When cobalt monosilicide in Pnma (uniaxial [010] strain of -0.5%) is calculated with PBEsol+DMFT, the largest paramagnetic-state d-shell local moment at long times is 0.188 μB, the largest instantaneous d-shell magnetic moment is 1.337 μB and the effective mass enhancement is 1.428.
We ran PBEsol+DMFT on niobium in Fddd and found that its largest paramagnetic-state d-shell local moment at long times is 0.121 μB, its largest instantaneous d-shell magnetic moment is 1.741 μB and its effective mass enhancement is 1.119.
We ran PBEsol+DMFT on MgTi4InN2 in P-6m2 and found that its largest paramagnetic-state d-shell local moment at long times is 0.143 μB, its largest instantaneous d-shell magnetic moment is 1.587 μB and its effective mass enhancement is 1.213.
We ran PBEsol+DMFT on Ba2LaFeO6 in Fm-3m (at the lattice parameters of Ba2ScFeO6) and found that its largest paramagnetic-state d-shell local moment at long times is 2.794 μB and its largest instantaneous d-shell magnetic moment is 3.063 μB.
We ran PBEsol+DMFT on Ag2MnPbTe4 in I-42m and found that its largest paramagnetic-state d-shell local moment at long times is 4.212 μB and its largest instantaneous d-shell magnetic moment is 4.279 μB.
When Ag2CdVS2Te2 in Fmm2 is calculated with PBEsol+DMFT, the largest paramagnetic-state d-shell local moment at long times is 1.385 μB, the largest instantaneous d-shell magnetic moment is 2.135 μB and the effective mass enhancement is 2.536.
We ran PBEsol+DMFT on Fe3Al2Ge in P-3m1 (at the lattice parameters of Fe3Al2Si) and found that its largest paramagnetic-state d-shell local moment at long times is 0.324 μB, its largest instantaneous d-shell magnetic moment is 1.640 μB and its effective mass enhancement is 1.454.
We ran PBEsol+DMFT on Mn2Ge in P6_3/mmc and found that its largest paramagnetic-state d-shell local moment at long times is 3.253 μB and its largest instantaneous d-shell magnetic moment is 3.470 μB.
When Heusler Co2FeSn in Fm-3m is calculated with PBEsol+DMFT, the largest paramagnetic-state d-shell local moment at long times is 2.642 μB and the largest instantaneous d-shell magnetic moment is 2.810 μB.
We ran PBEsol+DMFT on CoBiS in Pmn2_1 (+2.25% equibiaxial strain in (010), other strain components zero) and found that its largest paramagnetic-state d-shell local moment at long times is 0.228 μB, its largest instantaneous d-shell magnetic moment is 1.410 μB and its effective mass enhancement is 1.512.
When cubic perovskite BaFeO3 is calculated with PBEsol+DMFT, the largest paramagnetic-state d-shell local moment at long times is 3.810 μB and the largest instantaneous d-shell magnetic moment is 3.966 μB.
We ran PBEsol+DMFT on HfZrNiS4 in Cm and found that its largest paramagnetic-state d-shell local moment at long times is 0.021 μB and its largest instantaneous d-shell magnetic moment is 0.997 μB.
We ran PBEsol+DMFT on Ru2MnGa in Fm-3m (on the lattice of Co2MnGa) and found that its largest paramagnetic-state d-shell local moment at long times is 2.464 μB and its largest instantaneous d-shell magnetic moment is 2.858 μB.
We ran PBEsol+DMFT on Ba2RuRhGe2 in P-4m2 and found that its largest paramagnetic-state d-shell local moment at long times is 0.046 μB, its largest instantaneous d-shell magnetic moment is 1.430 μB and its effective mass enhancement is 1.043.
We ran PBEsol+DMFT on Ag2CdVTe4 in I-42m (-1.5% axial strain along [001] at fixed cross-section) and found that its largest paramagnetic-state d-shell local moment at long times is 1.437 μB, its largest instantaneous d-shell magnetic moment is 2.245 μB and its effective mass enhancement is 2.477.
We ran PBEsol+DMFT on NaRhSe2 in R3m (at the lattice parameters of AgRhSe2) and found that its largest paramagnetic-state d-shell local moment at long times is 0.018 μB and its largest instantaneous d-shell magnetic moment is 1.157 μB.
When ilmenite-type LiNbO3 in R-3 (-0.5% biaxial strain in the (0001) plane) is calculated with PBEsol+DMFT, the largest paramagnetic-state d-shell local moment at long times is 0.037 μB and the largest instantaneous d-shell magnetic moment is 1.367 μB.
We ran PBEsol+DMFT on FeCo2Pd in P4mm and found that its largest paramagnetic-state d-shell local moment at long times is 2.403 μB and its largest instantaneous d-shell magnetic moment is 2.701 μB.
When YFeSi in P4/nmm is calculated with PBEsol+DMFT, the largest paramagnetic-state d-shell local moment at long times is 0.249 μB, the largest instantaneous d-shell magnetic moment is 1.693 μB and the effective mass enhancement is 1.250.
When NiAsSe in Pmn2_1 is calculated with PBEsol+DMFT, the largest paramagnetic-state d-shell local moment at long times is 0.114 μB, the largest instantaneous d-shell magnetic moment is 1.047 μB and the effective mass enhancement is 1.231.
When TiNb2 in Fd-3m is calculated with PBEsol+DMFT, the largest paramagnetic-state d-shell local moment at long times is 0.405 μB, the largest instantaneous d-shell magnetic moment is 1.751 μB and the effective mass enhancement is 1.233.
When 1T-VSe2 in P-3m1 is calculated with PBEsol+DMFT, the largest paramagnetic-state d-shell local moment at long times is 0.635 μB, the largest instantaneous d-shell magnetic moment is 1.931 μB and the effective mass enhancement is 1.622.
When half-Heusler TiPtGe (-1.6% (001) biaxial strain) is calculated with PBEsol+DMFT, the largest paramagnetic-state d-shell local moment at long times is 0.021 μB and the largest instantaneous d-shell magnetic moment is 1.574 μB.
When A15 V3Au is calculated with PBEsol+DMFT, the largest paramagnetic-state d-shell local moment at long times is 0.531 μB, the largest instantaneous d-shell magnetic moment is 1.991 μB and the effective mass enhancement is 1.517.
When VTa2N3 in R32 (at the lattice parameters of VW2N3) is calculated with PBEsol+DMFT, the largest paramagnetic-state d-shell local moment at long times is 0.028 μB, the largest instantaneous d-shell magnetic moment is 1.635 μB and the effective mass enhancement is 1.111.
We ran PBEsol+DMFT on NbTiC in P4/nmm and found that its largest paramagnetic-state d-shell local moment at long times is 0.163 μB, its largest instantaneous d-shell magnetic moment is 1.668 μB and its effective mass enhancement is 1.153.
When La4Ti2MgZnN2 in I4/mmm is calculated with PBEsol+DMFT, the largest paramagnetic-state d-shell local moment at long times is 0.683 μB, the largest instantaneous d-shell magnetic moment is 1.582 μB and the effective mass enhancement is 1.673.
When MoFeIr2 in I-4m2 is calculated with PBEsol+DMFT, the largest paramagnetic-state d-shell local moment at long times is 0.607 μB, the largest instantaneous d-shell magnetic moment is 1.960 μB and the effective mass enhancement is 1.369.
We ran PBEsol+DMFT on PdSi2P3 in Imm2 and found that its largest paramagnetic-state d-shell local moment at long times is 0.006 μB, its largest instantaneous d-shell magnetic moment is 0.751 μB and its effective mass enhancement is 1.024.
When Ca3NbO4 in P2/c is calculated with PBEsol+DMFT, the largest paramagnetic-state d-shell local moment at long times is 0.532 μB, the largest instantaneous d-shell magnetic moment is 1.703 μB and the effective mass enhancement is 2.038.
When YCo4Sn in Cmmm is calculated with PBEsol+DMFT, the largest paramagnetic-state d-shell local moment at long times is 0.816 μB, the largest instantaneous d-shell magnetic moment is 1.598 μB and the effective mass enhancement is 2.412.
We ran PBEsol+DMFT on Au4Pd3 in I4/mmm (at the lattice parameters of Au4Cu3) and found that its largest paramagnetic-state d-shell local moment at long times is 0.046 μB, its largest instantaneous d-shell magnetic moment is 0.636 μB and its effective mass enhancement is 1.044.